First-principles data

The (100) surface of Rb2SiBrI5 (I4mm) (3.9 Å film) was studied in r2SCAN meta-GGA, where its surface energy per unit area equals 0.1 J m-2. Within PET-MAD-S 1.6 (machine-learned potential), a PtAl₂(100) slab (I4/mcm) (12.2 Å film) is found to have a surface energy per unit area of 1.6 J m-2. a NbW₂Si₆(110) slab (C2/m) (8.6 Å film) was studied in DFT (PBE), where its surface energy per unit area equals 2.2 J m-2. a RhCo₄Ni₂(112̄0) slab (R3m) (6.4 Å film) was studied in SevenNet-l3i5 (machine-learned potential), where its surface energy per unit area equals 2.5 J m-2. Within optB88-vdW, a TiS(112̄0) slab (P6̄m2) (9.8 Å film) (remark: doubtful: it includes the strain energy of another functional's geometry) is found to have a surface energy per unit area of 1.9 J m-2. a CrVP₂(010) slab (Imm2) (7.9 Å film) was studied in WC (remark: doubtful: it includes the strain energy of another functional's geometry), where its surface energy per unit area equals 2.9 J m-2. Within PET-OMat-S (machine-learned potential), an alpha-Ta₂C(101̄0) slab (P3̄m1) (10.8 Å film) is found to have a surface energy per unit area of 3.2 J m-2. a L11 CoPt(112̄0) slab (8.0 Å film) was studied in SevenNet-0 (machine-learned potential), where its surface energy per unit area equals 2.0 J m-2. an antifluorite Mg₂Pb(111) slab (15.9 Å film) was studied in MACE-MPA-0 (machine-learned potential), where its surface energy per unit area equals 0.4 J m-2. The (100) surface of Al5P3As2 (Imm2) (5.9 Å film) was studied in PBE+D3 (remark: doubtful: it includes the strain energy of another functional's geometry), where its surface energy per unit area equals 1.1 J m-2. Within DFT (PBE), a PdNiGeSi(100) slab (Pmn2₁) (3.5 Å film) is found to have a surface energy per unit area of 1.2 J m-2. a W₃Mo₂(010) slab (Fmmm) (4.4 Å film) was studied in DFT (PBEsol), where its surface energy per unit area equals 3.3 J m-2.